| Formula | Space group | System | Method | Result |
|---|---|---|---|---|
| Mg2Cd3HgTe6 | P3m1 | neutral Cd vacancy (site 1 of 3), 36-atom cell | r2SCAN+D3(BJ)-ATM | computed widest gap in the density of states around EF 0.951 eV; computed E_LUMO − E_HOMO 0.000 eV |
| vanadium silicide V7Si | #139 | - | DFT-HSE06 | density of states within about 0.2 eV of the Fermi energy 0.890 states/eV per atom |